Simulation summary

At the SCAN level, ordered CdTe0.5Se0.5 [P-4m2, tetragonal] (remark: doubtful: it includes the strain energy of another functional's geometry) shows an energy of mixing from CdTe and CdSe in the F-43m structure of 14.05 meV/atom.